DFT results

Crystal & Space group & Case & Method & Remark & Result \\
\hline
MoSi2 & I4/mmm & interstitial S, most stable site, S next to 3 Si and 3 Mo, host Si displaced off the lattice sites & r2SCAN meta-GGA & - & smallest ħω of the three localized S modes in a rigid host lattice 41 meV; intermediate ħω of the three localized S modes in a rigid host lattice 47 meV; vibrational quantum hν of S in a rigid host (stiffest of three modes) 60 meV \\
Ti5Si3 & P63/mcm & S interstitial, most favorable position, S 6-fold coordinated by Ti & r2SCAN meta-GGA & - & smallest ħω of the three localized S modes in a rigid host lattice 44 meV; intermediate ħω of the three localized S modes in a rigid host lattice 45 meV; vibrational quantum hν of S in a rigid host (stiffest of three modes) 45 meV \\
IrO2 & P42/mnm & bound S–vacancy pair, with the vacancy on the O site,, S with 3 Ir and 1 O neighbors & r2SCAN meta-GGA & - & smallest ħω of the three localized S modes in a rigid host lattice 29 meV; intermediate ħω of the three localized S modes in a rigid host lattice 68 meV; vibrational quantum hν of S in a rigid host (stiffest of three modes) 82 meV \\
RuO2 & P42/mnm & S interstitial migration, 3D migration, highest saddle point, S with 3 O neighbours, host Ru atoms relaxed off-site & r2SCAN meta-GGA & run without spin, though r2SCAN would give the crystal moments & energy ħω of the lower of the two S modes transverse to the diffusion path (frozen lattice) 51 meV; higher vibrational energy ħω of S perpendicular to the migration path (host atoms fixed) 65 meV \\
TiSi2 & Cmcm & S interstitial, a further low-energy defect structure, host Si shifted out of lattice positions, 2 Si and 3 Ti around the S atom, which lies 1.13 Å from the closest ideal Si site & r2SCAN meta-GGA & - & smallest ħω of the three localized S modes in a rigid host lattice 39 meV; intermediate ħω of the three localized S modes in a rigid host lattice 54 meV; vibrational quantum hν of S in a rigid host (stiffest of three modes) 56 meV \\
ZrN & Fm-3m & bound S–vacancy pair, with the vacancy on the Zr site,, nearest neighbors of S: 1 N & r2SCAN meta-GGA & - & smallest ħω of the three localized S modes in a rigid host lattice 28 meV; intermediate ħω of the three localized S modes in a rigid host lattice 28 meV; vibrational quantum hν of S in a rigid host (stiffest of three modes) 59 meV \\